W3TaSi8 (P2/m) | r²SCAN | ΔHf: -0.31 eV per atom
SiGe (I-4m2) | GGA-PBEsol | ΔHf: 0.22 eV per atom
MgZnGe4O10 (#38) | GGA-PBEsol (remark: doubtful: it includes the strain energy of another functional's geometry) | ΔHf: -1.82 eV per atom
ZnIn2Se4 (Ama2) | PBE+D3(BJ) | ΔHf: -0.56 eV per atom
Mn4Si3Sb5 (#115) | GGA-PBE | ΔHf: 0.07 eV per atom
FeSbAsS (P4/nmm) | r²SCAN (remark: doubtful: it includes the strain energy of another functional's geometry) | ΔHf: 0.20 eV per atom
TiTaAl6 (#65) | PET-MAD-S 1.6 (machine-learned potential) | ΔHf: -0.41 eV per atom
Hf3TiCN3 (#107) | r²SCAN (remark: doubtful: it includes the strain energy of another functional's geometry) | ΔHf: -1.81 eV per atom
Sn2OF2 (C2/m) | DFT-LDA (remark: doubtful: it includes the strain energy of another functional's geometry) | ΔHf: -2.06 eV per atom
SrAl2ZrO6 (#123) | r²SCAN | ΔHf: -3.28 eV per atom
ScYO3 (#156) | GGA-PBE | ΔHf: -3.47 eV per atom
Cd3Hg5S8 (#156) | PET-MAD-S 1.6 (machine-learned potential) | ΔHf: -0.45 eV per atom
Sr4Nb2O9 (#164) | GGA-PBE | ΔHf: -2.89 eV per atom
AgTe3 (R3m) | GGA-PBEsol | ΔHf: 0.07 eV per atom
Cu3V2O8 (#2) | PBE+U | ΔHf: -1.67 eV per atom
cubic PbZrO3, input space group Pmmm, No. 47 | GGA-PBEsol | ΔHf: -2.54 eV per atom